At the r2SCAN level, cubic AlB3N4 [P-43m] (remark: doubtful: it includes the strain energy of another functional's geometry) shows an energy of mixing from BN and AlN in the F-43m structure of 310.9 meV/atom.